[dielectric-dependent range-separated hybrid r²SCAN] CH occupying one S site in an unsupported 1T-phase SnS₂ monolayer (remark: the defect holds the carrier little better than the perfect sheet does; a charge is only barely stable; such values missed their lab check): ε(+/2+) − Ev = 0.57 eV, Ec − ε(+/2+) = 3.01 eV, CTL (+2/+1) w.r.t. vacuum = -7.45 eV
[r²SCAN with HSE06 band edges] sphalerite zinc selenide, P at the Zn position (P_Zn) (remark: a charge may not be stable; an unsure finite-size correction; the host's gap may be too narrow): ε(2+/3+) − Ev = 0.12 eV, Ec − ε(2+/3+) = 2.30 eV
[HSE06] monoclinic HfO2 (P21/c), As on O's site, on the 4e site with 3 Hf + 1 O neighbours at a mean 2.19 Å (remark: the host's gap may be too narrow; not checked against measurements): ε(−/+) − Ev = 3.53 eV, Ec − ε(−/+) = 2.15 eV
[r²SCAN+rVV10] Se on W's site in free-standing monolayer WSe2 (2H) under 2% biaxial tension (remark: such values missed their lab check): ε(0/+) − Ev = 0.03 eV, Ec − ε(0/+) = 1.43 eV, CTL (+1/0) w.r.t. vacuum = -5.41 eV, ε(−/0) − Ev = 1.22 eV, Ec − ε(−/0) = 0.24 eV, CTL (0/-1) w.r.t. vacuum = -4.22 eV
[DD-RSH-CAM] zincblende gallium arsenide, Re at the Ga position (Re_Ga) (remark: spin-orbit coupling matters here, and is left out; less sure for a partly filled d or f shell): ε(0/+) − Ev = 0.28 eV, Ec − ε(0/+) = 1.29 eV
[r²SCAN+rVV10+SOC] S-site As in free-standing 2H-MoS₂ single layer (remark: such values missed their lab check): ε(−/0) − Ev = 0.49 eV, Ec − ε(−/0) = 1.24 eV, CTL (0/-1) w.r.t. vacuum = -5.64 eV
[HISS] InGaZnO₄ (IGZO) (P2/m, #10), vacant Ga site (Va_Ga), ordered cation arrangement, net magnetization 0 μB (q = -1), 1 μB (q = -2), local-minimum rather than ground-state structure for q = -1 (remark: one charge is never the lowest (negative U); the same atoms are lower as another defect; a lower electronic state was found; one charge would lose its carrier to a band; this method missed its lab check): ε(2−/−) − Ev = -0.32 eV, Ec − ε(2−/−) = 4.36 eV
[HSE06] wurtzite aluminum nitride (P6₃mc, #186), Ru at the Al position (Ru_Al), lowest-energy configuration for each charge state (remark: not checked against measurements): ε(0/+) − Ev = 2.78 eV, shift per unit pressure of the (+1/0) defect level measured from the valence band edge, ET − EV = 6 meV/GPa, pressure coefficient of EC − ε(+1/0) = 38 meV/GPa